DFT results

We ran r2SCAN meta-GGA on a (001) slab of Pd (palladium) (9.8 Å thin film) and found that its mean nearest-neighbour (NN) spacing is 2.749 angstrom, its slab thickness between the outermost nuclei is 7.744 angstrom and its min. internuclear distance is 2.747 angstrom.
When the (110) surface of LiF (space group Fm-3m) (7.2 Å film) is calculated with r2SCAN meta-GGA, the mean nearest-neighbour (NN) spacing is 1.917 angstrom, the slab thickness between the outermost nuclei is 5.565 angstrom and the min. internuclear distance is 1.877 angstrom.
When a (010) slab of Ir1 O4 Ti1 (space group Cmmm, #65) (6.5 Å thin film) is calculated with DFT (PBEsol), the mean nearest-neighbour (NN) spacing is 1.907 angstrom, the slab thickness between the outermost nuclei is 5.915 angstrom and the min. internuclear distance is 1.809 angstrom.
When a (110) slab of Cu1 Pt3 (space group Pmmm, #47) (6.8 Å thin film) is calculated with DFT (PBE), the mean nearest-neighbour (NN) spacing is 2.700 angstrom, the slab thickness between the outermost nuclei is 4.598 angstrom and the min. internuclear distance is 2.666 angstrom.
We ran DFT (PBEsol) on the (010) surface of orthorhombic PtSi (space group Pnma) (9.0 Å film) and found that its mean nearest-neighbour (NN) spacing is 2.379 angstrom, its slab thickness between the outermost nuclei is 7.187 angstrom and its min. internuclear distance is 2.336 angstrom.
When a thin film exposing the (010) face of FeSb₂ (iron diantimonide) (approximately 13 Å thick, with As on the outermost Sb sites) is calculated with DFT (PBEsol), the mean nearest-neighbour (NN) spacing is 2.431 angstrom, the thickness excluding van der Waals radii is 10.83 angstrom and the substituent–host NN distance in the slab is 2.273 angstrom.
We ran DFT (PBE) on the (11-20) surface of TaNb3N4 (space group P-6m2) (4.5 Å film) and found that its mean nearest-neighbour (NN) spacing is 2.032 angstrom, its slab thickness between the outermost nuclei is 2.987 angstrom and its min. internuclear distance is 1.993 angstrom.
When a (100) slab of Hf1 S4 Sn1 (space group P2₁, #4) (6.2 Å thin film) is calculated with DFT (PBEsol), the mean nearest-neighbour (NN) spacing is 2.390 angstrom, the slab thickness between the outermost nuclei is 5.586 angstrom and the min. internuclear distance is 2.354 angstrom.
When a two-dimensional structure of Ga4 S1 Se1 Te2 is calculated with DFT (PBEsol), the mean nearest-neighbour (NN) spacing is 2.472 angstrom, the thickness excluding van der Waals radii is 4.912 angstrom, the a-axis lattice constant is 3.863 angstrom, the unit-cell parameter b is 6.683 angstrom and the average distance between Ga and its 4 nearest neighbours is 2.508 angstrom.
When a (101̄0) slab of Nb₂C (niobium subcarbide) (space group P3̄m1, #164) (16.3 Å thin film) is calculated with DFT (PBE), the mean nearest-neighbour (NN) spacing is 2.172 angstrom, the slab thickness between the outermost nuclei is 14.90 angstrom and the min. internuclear distance is 2.102 angstrom.
We ran DFT (PBE) on a (110) slab of B2 nickel monoaluminide (space group Pm3̄m, #221) (6.1 Å thin film) and found that its mean nearest-neighbour (NN) spacing is 2.464 angstrom, its slab thickness between the outermost nuclei is 4.274 angstrom and its min. internuclear distance is 2.417 angstrom.
We ran DFT (PBEsol) on a (112̄0) slab of C1 Ge1 Si2 (space group P3m1, #156) (3.4 Å thin film) and found that its mean nearest-neighbour (NN) spacing is 1.983 angstrom, its slab thickness between the outermost nuclei is 2.869 angstrom and its min. internuclear distance is 1.756 angstrom.
We ran DFT (PBEsol) on a (0001) slab of hexagonal close-packed titanium (11.5 Å thin film) and found that its mean nearest-neighbour (NN) spacing is 2.745 angstrom, its slab thickness between the outermost nuclei is 8.954 angstrom and its min. internuclear distance is 2.710 angstrom.
When a (110) slab of Be1 O2 Zn1 (space group I4̄2d, #122) (4.6 Å thin film) is calculated with DFT (PBE), the mean nearest-neighbour (NN) spacing is 1.649 angstrom, the slab thickness between the outermost nuclei is 3.352 angstrom and the min. internuclear distance is 1.535 angstrom.
When a (010) slab of Al2 Ba1 Si2 (space group Pnma, #62) (8.5 Å thin film) is calculated with DFT (PBE), the mean nearest-neighbour (NN) spacing is 2.636 angstrom, the slab thickness between the outermost nuclei is 6.688 angstrom and the min. internuclear distance is 2.429 angstrom.
We ran DFT (PBEsol) on a (110) slab of Cr1 N2 Zr1 (space group P4/mmm, #123) (8.8 Å thin film) and found that its mean nearest-neighbour (NN) spacing is 2.102 angstrom, its slab thickness between the outermost nuclei is 6.688 angstrom and its min. internuclear distance is 2.032 angstrom.
We ran rev-vdW-DF2 on a two-dimensional structure of Ge1 S1 Se1 Sn1 (space group Pmc2₁, #26) (3L) and found that its mean nearest-neighbour (NN) spacing is 2.566 angstrom, its thickness excluding van der Waals radii is 13.78 angstrom and its average interlayer spacing is 5.468 angstrom.
When the (11-20) surface of NbMo2CN2 (space group P3m1) (4.4 Å film) is calculated with DFT (PBE), the mean nearest-neighbour (NN) spacing is 2.072 angstrom, the slab thickness between the outermost nuclei is 2.829 angstrom and the min. internuclear distance is 2.026 angstrom.
We ran PBE+D3(BJ) on a two-dimensional structure of black arsenic (3L) and found that its mean nearest-neighbour (NN) spacing is 2.484 angstrom, its thickness excluding van der Waals radii is 13.27 angstrom and its average interlayer spacing is 5.418 angstrom.
We ran DFT (PBEsol) on a (010) slab of C4 Hf1 Mo2 Zr1 (space group C2/m, #12) (6.3 Å thin film) and found that its mean nearest-neighbour (NN) spacing is 2.082 angstrom, its slab thickness between the outermost nuclei is 4.731 angstrom and its min. internuclear distance is 1.993 angstrom.
We ran DFT (PBE) on a (112̄0) slab of Hf2 N2 S1 (space group P6₃/mmc, #194) (7.2 Å thin film) and found that its mean nearest-neighbour (NN) spacing is 2.173 angstrom, its slab thickness between the outermost nuclei is 7.629 angstrom and its min. internuclear distance is 2.039 angstrom.
We ran DFT (PBE) on a (112̄0) slab of Ag1 Zn3 (space group P6̄m2, #187) (7.2 Å thin film) and found that its mean nearest-neighbour (NN) spacing is 2.639 angstrom, its slab thickness between the outermost nuclei is 5.829 angstrom and its min. internuclear distance is 2.558 angstrom.
When a (110) slab of Mo1 Ru1 Si1 (space group F4̄3m, #216) (8.1 Å thin film) is calculated with r2SCAN meta-GGA, the mean nearest-neighbour (NN) spacing is 2.422 angstrom, the slab thickness between the outermost nuclei is 6.048 angstrom and the min. internuclear distance is 2.390 angstrom.
We ran DFT (PBE) on a (101̄0) slab of Al2 In1 (space group P3̄m1, #164) (8.0 Å thin film) and found that its mean nearest-neighbour (NN) spacing is 2.797 angstrom, its slab thickness between the outermost nuclei is 6.486 angstrom and its min. internuclear distance is 2.644 angstrom.
We ran DFT (PBEsol) on a (010) slab of Ir1 Si2 Ti1 (space group Pmc2₁, #26) (4.6 Å thin film) and found that its mean nearest-neighbour (NN) spacing is 2.423 angstrom, its slab thickness between the outermost nuclei is 3.904 angstrom and its min. internuclear distance is 2.344 angstrom.
We ran DFT (PBE) on a (010) slab of Ir1 Si1 Ta1 (space group Pnma, #62) (5.7 Å thin film) and found that its mean nearest-neighbour (NN) spacing is 2.453 angstrom, its slab thickness between the outermost nuclei is 4.151 angstrom and its min. internuclear distance is 2.294 angstrom.
We ran DFT (PBEsol) on a (100) slab of Cd4 Mg1 Se2 Te3 (space group I4̄m2, #119) (6.7 Å thin film) and found that its mean nearest-neighbour (NN) spacing is 2.673 angstrom, its slab thickness between the outermost nuclei is 5.029 angstrom and its min. internuclear distance is 2.540 angstrom.
When a (110) slab of Mo1 Ni1 Si1 (space group F4̄3m, #216) (4.0 Å thin film) is calculated with DFT (PBE), the mean nearest-neighbour (NN) spacing is 2.348 angstrom, the slab thickness between the outermost nuclei is 2.127 angstrom and the min. internuclear distance is 2.322 angstrom.
When a (112̄0) slab of ferroelectric LN (7.7 Å thin film) is calculated with DFT (PBEsol), the mean nearest-neighbour (NN) spacing is 1.878 angstrom, the slab thickness between the outermost nuclei is 7.935 angstrom and the min. internuclear distance is 1.761 angstrom.
We ran DFT (PBEsol) on a (101) slab of Hf1 O4 Ta1 (space group P4/mmm, #123) (8.6 Å thin film) and found that its mean nearest-neighbour (NN) spacing is 2.110 angstrom, its slab thickness between the outermost nuclei is 7.390 angstrom and its min. internuclear distance is 2.056 angstrom.
When a (110) slab of NaCl-type silver(I) chloride (9.6 Å thin film) is calculated with DFT (PBEsol), the mean nearest-neighbour (NN) spacing is 2.658 angstrom, the slab thickness between the outermost nuclei is 7.748 angstrom and the min. internuclear distance is 2.613 angstrom.
We ran DFT (PBEsol) on the (10-10) surface of YF3 (space group P-3m1) (17.0 Å film) and found that its mean nearest-neighbour (NN) spacing is 2.215 angstrom, its slab thickness between the outermost nuclei is 15.77 angstrom and its min. internuclear distance is 2.157 angstrom.